Compound & Space group & Case & Theory & Remark & Result \\
\hline
zb-Ga$_{0.75}$Sc$_{0.25}$N:Gd with Gd on 16.7% of cation sites & - & σ = 0, single SQS configuration, Ga$_{28}$Sc$_{12}$Gd$_{8}$N$_{48}$ & r²SCAN & not checked against measurements & lattice constant a 4.728 Å \\
bare W(110) vs. amorphous Si$_{3}$N$_{4}$, NH$_{2}$ and NH densities 4.3 and 4.3 nm⁻² & - & initial uptake of MoCl5 after the inhibitor (dimethylamino)dimethyl(octyl)silane (100 Pa; a full layer wherever it stays), precursor partial pressure 10 Pa & transition-state theory on optB88-vdW//r²SCAN+rVV10 (no better than guessing on published processes) & r2SCAN+rVV10 missed its lab check on sticking probabilities; first steps on ideal surfaces, not a film's selectivity; one patch of a glass that a learned potential made; the slab has a lower form; this approach missed its lab check on selectivity; uptake on Si3N4 may be too high; uptake on W(110) may be too high & log10 of the uptake rate on W(110) over that on Si3N4 (250 °C) 0.0 \\
beta-silicon nitride & - & silicon-vacancy pair (Si$_\text{N}$–V$_\text{N}$), 3-fold Si-coordinated N site (mean distance 1.74 Å) and 3-fold Si-coordinated N site (mean distance 1.74 Å), total magnetic moment 0 μB for q = 0 and 1 μB for q = -1, metastable configuration for q = 0 & HSE06 & one charge is never the lowest (negative U) & transition level above valence band (0/-1) 2.88 eV; transition level below conduction band (0/-1) 2.89 eV \\
pristine TiN (100) facet & - & N atom (in C2H6N; bonded to 2 C, and to Ti of the surface) of the adsorbed product of the step Hf(NMe2)4 → Hf(NMe2)3* + NMe2*, coverage = 0.86/nm2 & PBEsol ΔSCF on r²SCAN+rVV10 geometries & its lab check passed, but had no case like this; the program warned about the relaxation's electronic state; the product may have lower forms; the hole is probably overscreened in this small cell & core-level N 1s binding energy (from the Fermi level, calibrated to one measured line) 398.07 eV; core-level N 1s binding-energy shift (relative to the substrate's own line) 0.64 eV \\
the aqueous cleavage of the Si-N bond of Si(NH2)2F-NHSiH3 (a cluster model of silicon nitride) by OH⁻ & - & 2 further explicit waters, etchant at 1 mol/L, an alternative to the lowest path found, associative path & r²SCAN-D4/SMD//B3LYP-D4 & this method missed its lab check; ωB97M-V's Si-N barriers are far below those from measured etch rates & Gibbs energy barrier at 25 °C (largest rise from the reactants or any minimum reached first) 46.5 kJ/mol \\
Si3Ge (P-4m2) with Bi on 6.25% of the Ge sites (7.5×10²⁰ cm⁻³) & - & ordered alloy, periodic array of neutral dopants, at the undoped r2SCAN lattice, no spin-orbit coupling & HSE06 on r²SCAN geometries & this method missed its lab check; the sampled k-points may miss some valleys & optical effective mass (undoped host with as many electrons in jellium) 0.428 m_e; unscreened plasma energy (undoped host with as many electrons in jellium) 1.56 eV \\
ZnInGaO4 & R3m & N on O's site, ordered model, (3 Ga + 1 Zn)-coordinated O site, neutral, 1 unpaired electron & PBEsol & - & distance from N to Ga (the 3 nearest Ga) 1.92 Å; stretching force constant between N and Ga (the 3 nearest Ga) 9.7 eV/Å²; distance from N to Zn (the nearest Zn) 2.39 Å; stretching force constant between N and Zn (the nearest Zn) -1.2 eV/Å² \\
C54 titanium disilicide & - & beryllium on the titanium site & r²SCAN & not checked against measurements & lowest principal value of the elastic dipole (positive if it expands the crystal) -6.5 eV; middle principal value of the elastic dipole (positive if it expands the crystal) -1.3 eV; highest principal value of the elastic dipole (positive if it expands the crystal) 1.0 eV \\